Crystal  Case  Method  Remark  Result
the aqueous cleavage of the Si-O bond of Si(OSi(OH)3)2F-OSi(OH)3 (a cluster model of SiO2) by H3PO4  3 further explicit waters, etchant at 1 mol/L, associative path  LC-ωPBE-D3(BJ)/SMD//B3LYP-D4  this method missed its lab check; the change with temperature is unreliable  log10 of the Eyring rate constant per bond (s⁻¹) at 80 °C and 1 M etchant 1.0; log10 of the Eyring rate constant per bond (s⁻¹) at 160 °C and 1 M etchant 0.8
H₂PO₄⁻-induced splitting of the Ti–N bond in the oxidized titanium nitride surface model Ti(OH)₃-NHTi(OH)₃ under aqueous conditions  pathway with the entering group first bound to the metal, at 1 M etchant with 3 more explicit waters  LC-ωPBE-D3(BJ)/SMD//B3LYP-D4  this method missed its lab check; the change with temperature is unreliable; the metal has fewer neighbors than in many solids, so may react far more easily than its film; the metal may hold too few waters; ωB97M-V's barriers on metals are below measured ones; forms with a further bridge, which can be much lower, were left out  log10 of the Eyring rate constant per bond (s⁻¹) at 80 °C and 1 M etchant 7.0; log10 of the Eyring rate constant per bond (s⁻¹) at 160 °C and 1 M etchant 8.3
aqueous cleavage of the Ta-N bond of TaO(OH)2-NHTaO(OH)2 (a cluster model of the oxidised surface of a nitride of Ta) by HO2⁻ (keeping its O-O bond)  pathway with the entering group first bound to the metal, at 1 M etchant with 3 more explicit waters  LC-ωPBE-D3(BJ)/SMD//B3LYP-D4  this method missed its lab check; the change with temperature is unreliable; a lower path may exist; the metal has fewer neighbors than in many solids, so may react far more easily than its film; the metal may hold too few waters; ωB97M-V's barriers on metals are below measured ones; forms with a further bridge, which can be much lower, were left out  log10 of the Eyring rate constant per bond (s⁻¹) at 80 °C and 1 M etchant 4.4
the aqueous cleavage of the Ge-O bond of Ge(OH)3-OSi(OH)3 (a cluster model of SiGe's oxide) by water  3 further explicit waters, in pure water, associative path  r2SCAN-D4/SMD//B3LYP-D4  this method missed its lab check; the change with temperature is unreliable  log₁₀(k_TST/s⁻¹) per bond (pure H₂O, 80 °C) 6.4; log₁₀(k_TST/s⁻¹) per bond (pure H₂O, 160 °C) 5.6
HF attack on Si(OH)₃-CH₂CH₂SiH₃ (a cluster representing SiC or SiCO) in water leading to Si–C cleavage  extra explicit waters: 3, etchant: 1 M, mechanism: associative  r2SCAN-D4/SMD//B3LYP-D4  this method missed its lab check; the change with temperature is unreliable  log10 of the Eyring rate constant per bond (s⁻¹) at 80 °C and 1 M etchant -10.7
aqueous cleavage of the Ga-O bond of [Ga(OH)3-OSi(OH)3]⁻ (a cluster model of a silicate of Ga) by F⁻  pathway with the entering group first bound to the metal, at 1 M etchant with 3 more explicit waters  LC-ωPBE-D3(BJ)/SMD//B3LYP-D4  this method missed its lab check; the change with temperature is unreliable; continuum solvation is poor at so high a charge; the metal has fewer neighbors than in many solids, so may react far more easily than its film; the metal may hold too few waters; ωB97M-V's barriers on metals are below measured ones; forms with a further bridge, which can be much lower, were left out  log10 of the Eyring rate constant per bond (s⁻¹) at 80 °C and 1 M etchant 0.9
Zr–N bond cleavage in Zr(OH)₃-NHZr(OH)₃ (a cluster model of an oxidized zirconium nitride surface) by HCl in aqueous solution  1 M pre-complexed etchant, +3 explicit H2O, new metal-ligand bond forms first  ωB97M-V/C-PCM//B3LYP-D4  this method missed its lab check; the change with temperature is unreliable; rough, as its top isn't a saddle; the metal has fewer neighbors than in many solids, so may react far more easily than its film; the metal may hold too few waters; ωB97M-V's barriers on metals are below measured ones; forms with a further bridge, which can be much lower, were left out  log10 of the pseudo-first-order Eyring rate constant per bond in s⁻¹ at 80 °C and 1 mol/L preassociated etchant 0.2
Si-O bond cleavage in Si(OH)₃-OH by NH₂O⁻ in aqueous solution  extra explicit waters: 3, etchant: 1 M, mechanism: associative  LC-ωPBE-D3(BJ)/SMD//B3LYP-D4  this method missed its lab check; the change with temperature is unreliable  log10 of the Eyring rate constant per bond (s⁻¹) at 80 °C and 1 M etchant 1.1
aqueous cleavage of the Ge-O bond of Ge(OH)3-OSi(OH)3 (a cluster model of SiGe's oxide) by H2O2 (keeping its O-O bond)  extra explicit waters: 3, etchant: 1 M, mechanism: associative  r2SCAN-D4/SMD//B3LYP-D4  this method missed its lab check; the change with temperature is unreliable  log10 of the Eyring rate constant per bond (s⁻¹) at 80 °C and 1 M etchant 4.9
the aqueous oxidation of the Si-Si bond of Si(OH)3-SiH3 (a cluster model of silicon) by H2O2 with H3O⁺  3 further explicit waters, etchant at 1 mol/L, its parts already together, multistep oxidation  LC-ωPBE-D3(BJ)/SMD//B3LYP-D4  this method missed its lab check; the change with temperature is unreliable  log10 of the pseudo-first-order Eyring rate constant per bond in s⁻¹ at 80 °C and 1 mol/L preassociated etchant -4.6
bond-breaking attack of two HF on the Si–Si bond of the Si model cluster Si(SiH₃)(OH)₂-SiH₃ in water  associative mechanism, 3 additional explicit waters, preformed etchant complex at 1 mol/L  ωB97M-V/C-PCM//B3LYP-D4  this method missed its lab check; the change with temperature is unreliable  log10 of the pseudo-first-order Eyring rate constant per bond in s⁻¹ at 80 °C and 1 mol/L preassociated etchant -1.3
aqueous Ge–O cleavage reaction between NH₂OH (reacting at its O site) and Ge(OH)₃-OGe(OH)₃ (a molecular model of GeO₂)  extra explicit waters: 3, etchant: 1 M, mechanism: associative  ωB97M-V/C-PCM//B3LYP-D4  this method missed its lab check; the change with temperature is unreliable  log10 of the Eyring rate constant per bond (s⁻¹) at 80 °C and 1 M etchant 2.8
cleavage of the Si–O bond in Si(CH₃)₃-OSi(OH)₃ (a model cluster for a silylated oxide or low-k dielectric) by aqueous OH⁻  extra explicit waters: 3, etchant: 1 M, mechanism: associative  DLPNO-CCSD(T)/CBS//B3LYP-D4 plus ωB97M-V/SMD solvation  this method missed its lab check; the change with temperature is unreliable  log10 of the Eyring rate constant per bond (s⁻¹) at 80 °C and 1 M etchant 0.0
aqueous cleavage of the Si-Si bond of Si(SiH3)(CH3)(OH)-SiH3 (a cluster model of silicon with carbon) by HF  extra explicit waters: 3, etchant: 1 M, mechanism: associative  r2SCAN-D4/SMD//B3LYP-D4  this method missed its lab check; the change with temperature is unreliable  log10 of the Eyring rate constant per bond (s⁻¹) at 80 °C and 1 M etchant -1.4
aqueous oxidation of the Si-B bond of SiH2(OH)-BH3⁻ (a cluster model of boron-doped silicon) by peracetic acid  oxidation in a single elementary step, 1 molar etchant, 3 more waters included explicitly  ωB97M-V/C-PCM//B3LYP-D4  this method missed its lab check; the change with temperature is unreliable  log10 of the Eyring rate constant per bond (s⁻¹) at 80 °C and 1 M etchant -3.9
Si–N bond cleavage in the silicon nitride cluster model Si(NH₂)₂F-NHSiH₃ by two HF molecules in aqueous solution  associative mechanism, 3 additional explicit waters, preformed etchant complex at 1 mol/L  PBE0-D3(BJ)/SMD//B3LYP-D4  this method missed its lab check; the change with temperature is unreliable; probably overstates the barrier, as another protonated group would leave first; ωB97M-V's Si-N barriers are far below those from measured etch rates  log10 of the pseudo-first-order Eyring rate constant per bond in s⁻¹ at 80 °C and 1 mol/L preassociated etchant 5.1
the aqueous cleavage of the Si-O bond of Si(OSiH3)(OH)2-OSiH3 (a cluster model of SiO2) by HF  1 further explicit water, etchant at 1 mol/L, associative path  LC-ωPBE-D3(BJ)/SMD//B3LYP-D4  this method missed its lab check; the change with temperature is unreliable  log10 of the Eyring rate constant per bond (s⁻¹) at 80 °C and 1 M etchant -1.0
the aqueous cleavage of the Si-N bond of Si(OH)3-N(SiH3)2 (a cluster model of silicon nitride) by F⁻  3 further explicit waters, etchant at 1 mol/L, associative path  LC-ωPBE-D3(BJ)/SMD//B3LYP-D4  this method missed its lab check; the change with temperature is unreliable; ωB97M-V's Si-N barriers are far below those from measured etch rates  log10 of the Eyring rate constant per bond (s⁻¹) at 80 °C and 1 M etchant -1.5
B–O bond cleavage in BF₂-OSi(OH)₃ (a borosilicate glass cluster model) by OH⁻ in aqueous solution  extra explicit waters: 3, etchant: 1 M, mechanism: associative  PBE0-D3(BJ)/SMD//B3LYP-D4  this method missed its lab check; the change with temperature is unreliable; rough, as its top isn't a saddle  log10 of the Eyring rate constant per bond (s⁻¹) at 80 °C and 1 M etchant -0.4
the aqueous oxidation of the Si-H bond of Si(OSiH3)3-H (a cluster model of silicon's native oxide) by H2O2 with F⁻  3 further explicit waters, etchant at 1 mol/L, its parts already together, multistep oxidation  r2SCAN-D4/SMD//B3LYP-D4  this method missed its lab check; the change with temperature is unreliable  log10 of the pseudo-first-order Eyring rate constant per bond in s⁻¹ at 80 °C and 1 mol/L preassociated etchant 3.5
aqueous cleavage of the Si-O bond of SiF3-OB(OH)3⁻ (a cluster model of borosilicate glass) by acid hydrolysis with H3O⁺  extra explicit waters: 3, etchant: 1 M, mechanism: associative  LC-ωPBE-D3(BJ)/SMD//B3LYP-D4  this method missed its lab check; the change with temperature is unreliable  log10 of the Eyring rate constant per bond (s⁻¹) at 80 °C and 1 M etchant 7.9; log10 of the Eyring rate constant per bond (s⁻¹) at 160 °C and 1 M etchant 6.8
the aqueous cleavage of the Si-O bond of Si(C2H5)(OH)2-OSiH3 (a cluster model of a low-k film or a silane's monolayer) by water (helped by H3PO4)  3 further explicit waters, etchant at 1 mol/L, associative path  r2SCAN-D4/SMD//B3LYP-D4  this method missed its lab check; the change with temperature is unreliable  log10 of the Eyring rate constant per bond (s⁻¹) at 80 °C and 1 M etchant -2.0; log10 of the Eyring rate constant per bond (s⁻¹) at 160 °C and 1 M etchant -1.4
oxidation of the Si–Sn bond in the SiGeSn cluster model SiH₃-SnH₃ by H₂O₂ in aqueous solution  explicit solvation by 3 extra waters, 1 molar etchant, oxidation in more than one elementary step  ωB97M-V/C-PCM//B3LYP-D4  this method missed its lab check; the change with temperature is unreliable  log10 of the Eyring rate constant per bond (s⁻¹) at 80 °C and 1 M etchant -6.5
H₃O⁺-assisted cleavage of the Al–N bond by HF in water for the Al(OH)₂(H₂O)-NHAl(OH)₂(H₂O) cluster model of AlN  1 M pre-complexed etchant, +3 explicit H2O, new metal-ligand bond forms first  LC-ωPBE-D3(BJ)/SMD//B3LYP-D4  this method missed its lab check; the change with temperature is unreliable; the metal has fewer neighbors than in many solids, so may react far more easily than its film; the metal may hold too few waters; ωB97M-V's barriers on metals are below measured ones; forms with a further bridge, which can be much lower, were left out  log10 of the pseudo-first-order Eyring rate constant per bond in s⁻¹ at 80 °C and 1 mol/L preassociated etchant 0.8